Calculated properties

* BiTeS (space group C2/m), (20-1) surface, ending in S over Te: r2SCAN+rVV10 change in distance of the outermost S atoms from the slab midplane on relaxation 0.12 angstrom